Formula & Case & Method & Remark & Eb/n relative to isolated adatoms (positive = attractive) [eV] & Energy cost of splitting off one atom as an isolated adatom [eV] \\
\hline
Rh_3 on OH-covered monoclinic HfO2(-111) (terminal OH: 2.3 nm⁻², bridging OH: 2.3 nm⁻²) & putative global minimum, unreacted with the surface & DFT (PBEsol) & the same calculation in r2SCAN+rVV10 missed its lab check; may include a change of the surface itself; rests on an intact structure that is metastable against reacting with the surface & 0.34 & 0.51 \\